Calculated properties

Sc7PbB12Bi (space group Pmm2, No. 25) by r²SCAN+rVV10 → density ρ 5.50 g/cc, energy above the convex hull of competing phases 68 meV per atom, cohesive energy of the solid 6.08 eV per atom, density of states at the Fermi energy 0.35 per eV per atom
LiNi5Sn3 (space group Cmcm), (110) surface, no spin by r2SCAN meta-GGA → surface formation energy 0.92 J/m^2
MgGa2Te2Se2 (space group P-3m1, No. 164) by r²SCAN+rVV10 → volume 27.6 Å³/atom
Ba4TiTe2O12 (space group R-3m, No. 166) by HSE06 hybrid DFT → calculated smallest direct band-gap energy Eg,dir 3.66 eV, calculated energy gap including spin-orbit interaction 3.51 eV
Tl(SO4)F (space group C2/c) by r²SCAN+rVV10 → me* 0.81 m_0
ordered RbTe0.5Se1.5 (space group P2_13, No. 198) by HSE06 hybrid DFT → calculated smallest direct band-gap energy Eg,dir 2.31 eV
Mn7VSi16O40 (space group P1, No. 1) by r²SCAN+U (remark: the magnetic order is undecided) → site magnetic moment (max.) 4.20 Bohr magnetons, μ0M 0.04 T, ferromagnetic stabilization energy relative to the lowest competing magnetic order -2.7 meV per magnetic atom
Cd30SnSe21S11 (space group Cm) by HSE06 hybrid DFT → calculated smallest direct band-gap energy Eg,dir 1.42 eV
(10-11)-oriented AlB2-type MgB2 surface by r²SCAN+rVV10 → work function Φ 3.60 eV
WCo2Zn (space group Fm-3m, No. 225) by r2SCAN meta-GGA → volume 12.3 Å³/atom
Fe3Co (space group P4/mmm) by r2SCAN meta-GGA → bulk modulus K 198 GPa
Nb2SnB2 (space group Pmmn, No. 59) by r2SCAN meta-GGA → E_form -0.54 eV per atom